First-principles data

Ac2Te2S (Cmc21) by r2SCAN+rVV10 → field gradient Vzz (S) -1.58 ×10²¹ V/m², field gradient's asymmetry (S) 0.29, quadrupole coupling size (S) 2.65 MHz, highest NQR line (S) 1.34 MHz
Sc3Rh3GeAs2 (P-62m) by DFT-r2SCAN → field gradient Vzz (Sc) -1.09 ×10²¹ V/m², field gradient's asymmetry (Sc) 0.12, quadrupole coupling size (Sc) 5.80 MHz, highest NQR line (Sc) 1.24 MHz, field gradient Vzz (Rh) 0.91 ×10²¹ V/m², field gradient's asymmetry (Rh) 0.26
TiAl3-type Pd3Ta by DFT-r2SCAN → field gradient Vzz (Ta) -7.19 ×10²¹ V/m², field gradient's asymmetry (Ta) 0.00, quadrupole coupling size (Ta) 551 MHz, highest NQR line (Ta) 118 MHz
monoclinic CuSe3O9 (Cc) by r2SCAN+U → field gradient Vzz (Cu) -18.7 ×10²¹ V/m², field gradient's asymmetry (Cu) 0.43, quadrupole coupling size (Cu) 99.6 MHz, highest NQR line (Cu) 51.3 MHz
cubic Al12NiY4 (Im-3m) by DFT-r2SCAN → field gradient Vzz (Y) 4.11 ×10²¹ V/m², field gradient's asymmetry (Y) 0.00, field gradient Vzz (Ni) 0.00 ×10²¹ V/m²
tetragonal La2SrGeN (P4/mmm) by r2SCAN+rVV10 → field gradient Vzz (Sr) -14.7 ×10²¹ V/m², field gradient's asymmetry (Sr) 0.00, quadrupole coupling size (Sr) 109 MHz, highest NQR line (Sr) 18.1 MHz, field gradient Vzz (La) -33.4 ×10²¹ V/m², field gradient's asymmetry (La) 0.01
Tl2SrMnF6 (Pmmn) by r2SCAN+U → field gradient Vzz (Tl) -3.70 ×10²¹ V/m², field gradient's asymmetry (Tl) 0.57, field gradient Vzz (Sr) -5.88 ×10²¹ V/m², field gradient's asymmetry (Sr) 0.66, quadrupole coupling size (Sr) 43.4 MHz, highest NQR line (Sr) 6.96 MHz
Ba2CdBiSb (Cmc21) by r2SCAN+rVV10 → field gradient Vzz (Cd) -4.66 ×10²¹ V/m², field gradient's asymmetry (Cd) 0.64, field gradient Vzz (Bi) -49.3 ×10²¹ V/m², field gradient's asymmetry (Bi) 0.81, quadrupole coupling size (Bi) 503 MHz, highest NQR line (Bi) 79.3 MHz
monoclinic PdNi3Ti2HfAs4 (Pm) by DFT-r2SCAN → field gradient Vzz (Hf) -7.72 ×10²¹ V/m², field gradient's asymmetry (Hf) 0.36, quadrupole coupling size (Hf) 629 MHz, highest NQR line (Hf) 133 MHz
monoclinic C10H12AgN5O3 (C2/c) by r2SCAN+rVV10 → field gradient Vzz (Ag) -24.5 ×10²¹ V/m², field gradient's asymmetry (Ag) 0.31
monoclinic AuAgBaSiTe4 (C2) by r2SCAN+rVV10 → field gradient Vzz (Ag) -13.8 ×10²¹ V/m², field gradient's asymmetry (Ag) 0.23, field gradient Vzz (Ba) 3.52 ×10²¹ V/m², field gradient's asymmetry (Ba) 0.61, quadrupole coupling size (Ba) 20.1 MHz, highest NQR line (Ba) 10.6 MHz
tetragonal IrSc2Ge2 (P4/mbm) by DFT-r2SCAN → field gradient Vzz (Sc) 1.14 ×10²¹ V/m², field gradient's asymmetry (Sc) 0.93, quadrupole coupling size (Sc) 6.06 MHz, highest NQR line (Sc) 1.18 MHz, field gradient Vzz (Ge) 7.78 ×10²¹ V/m², field gradient's asymmetry (Ge) 0.51